formula, functional, breaking Mo-O bond distance at the TS [angstrom], "ν_imag of the transition state (magnitude, slab frozen) [cm-1]", total net Bader charge of the adsorbed species in the TS geometry [e], zero-point energy correction to the forward activation energy [eV]
surface step MoO(OH)Cl₂* → MoOCl₂* + OH* on molybdenum/silicon-terminated tetragonal MoSi₂(110), rev-vdW-DF2, 2.60, 138, -2.40, 0.00